Simulation summary

According to r²SCAN+U+rVV10, Ta2MoO6 (P-31m) has a volume of 11.8 Å³ per atom.